Calculated properties

Calculations on Cs3La2Cl9 in P-3m1 with r2SCAN+rVV10 yield a volume of 34.7 A^3/atom.